Simulation summary

polar orthorhombic (Pca21) ZrO2 with Y on 6.25% of the cation sites and H on 3.12% of the anion sites, stress-free, one quasi-random Zr30Y2O62H2 cell by r2SCAN+rVV10 (remark: not checked against measurements) -> bulk modulus (Voigt–Reuss–Hill average) 206 GPa, G$_{VRH}$ 104 GPa